Simulation summary

Ni4O3 (P2/m), (110) surface plane, slab: large by r2SCAN => r2SCAN Ead(SH) -1.51 eV